{"formula": "Cu3Au-type TiIr3", "xc": "Eliashberg theory (on r2SCAN's linear response, with PBEsol's spin-orbit correction)", "electron–phonon coupling constant times mean square phonon energy (r2SCAN, including any spin–orbit correction) [meV²]": 161, "ω_log (r2SCAN, with any SOC correction) [meV]": 17.6}
{"formula": "BiInO2", "sg": "P6_3/mmc", "xc": "r2SCAN+rVV10", "mass density [g/cm³]": 8.90, "E_hull (compound itself excluded from the hull) [meV atom⁻¹]": 59, "cohesive energy (E_coh) [eV/atom]": 4.14, "Fermi-level density of states [per eV per atom]": 0.13}
{"formula": "MgSi", "sg": "P21/m", "xc": "phonons alone in r2SCAN, at 300 K", "electronic mean free path ℓ at T = 300 K from r²SCAN, with any spin–orbit coupling correction included [nm]": 8.9, "phonon-limited electrical resistivity at 300 K [micro-ohm cm]": 38.28}
{"formula": "BiCu2O2(PO4)", "sg": "Pnma", "xc": "HSE", "calculated band gap [eV]": 3.6}
{"formula": "Sr3Ti3O8", "sg": "Cmmm", "xc": "r²SCAN", "calculated band gap [eV]": 0.0}
{"formula": "ZnIn2Ga2O7", "sg": "P6_3mc", "xc": "HSE", "calculated minimum direct band gap [eV]": 3.01, "calculated band gap in the presence of spin-orbit coupling [eV]": 3.00, "measured": "ZnIn2Ga2O7 (amorphous): band gap 3.3 eV (film, nominal composition from sputtering target)"}
{"formula": "Ti4ON4", "sg": "I4/m", "case": "wavelength: 555, thickness: 200", "xc": "PBEsol, for the best-conducting or the mean polarisation", "remark": "above a zero of ε1 at 2.01 eV that is too damped to count", "ħω_p of the lowest plasmon (most conductive polarisation or polarisation average) [eV]": 12.65}
{"formula": "CdZnAs4", "sg": "P4_1", "case": "temperature: 900, bands: hse06, doping: 19", "xc": "Boltzmann transport with scattering in proportion to the density of states (r2SCAN's bands fitted to HSE06's, with spin-orbit coupling)", "Seebeck coefficient α at 900 K for 10¹⁹ cm⁻³ electron doping with relaxation time τ ∝ 1/DOS [μV K⁻¹]": -324, "Seebeck coefficient at 900 K and a hole concentration of 10¹⁹ cm⁻³ (scattering rate proportional to the DOS) [μV K⁻¹]": 418}